crystal  space group  system  method  remark  result
LaSiGe  P2/c  2/2 SL  DFT (PBE)  -  volume per atom 23.0 Å3/atom
RuPtNi₂Si₄  Pm  -  DFT-LDA  doubtful: it includes the strain energy of another functional's geometry  enthalpy of formation -0.63 eV per atom
ordered Ba₀.₅Sr₀.₅ZrO₃  Pmma  2/2 SL  LAK  doubtful: it includes the strain energy of another functional's geometry  enthalpy of formation -3.63 eV per atom
In₂Ga₂P₂BiSb  P3m1  1/1 SL  PET-MAD-S 1.6 (machine-learned potential)  -  incompressibility 47 GPa
ordered Ba₀.₅Sr₀.₅TiO₃  Pmma  2/2 SL  DFT (PBEsol)  doubtful  harmonic mean of the directional hole effective masses 1.182 m_e
KLaHfSnO6  P4/mmm  2 + 2 superlattice  MACE-MPA-0+D3(BJ) (machine-learned potential)  -  Hill-averaged shear modulus G_H 88.65 GPa; Young's modulus (Voigt–Reuss–Hill average) 225.5 GPa; elastic constant C11 304.6 GPa; elastic constant C12 79.68 GPa; elastic constant C13 99.33 GPa; elastic constant C33 320.4 GPa
GeSb₂Se₄  -  2D sheet, parallel bilayer, Se-on-Se stacking  rev-vdW-DF2  -  lattice parameter a 3.991 angstrom; mean distance to the closest neighbouring atom 2.786 angstrom; vertical distance between the top and bottom atoms 24.61 angstrom; interlayer separation d (center to center) 14.10 angstrom
AgPt  P4/mmm  1/1 SL  EAM (force field)  -  volume per atom 15.3 Å3/atom